{"formula": "MgPdIn4", "sg": "I4/mcm", "xc": "DFT (r2SCAN)", "bulk modulus K [GPa]": 64}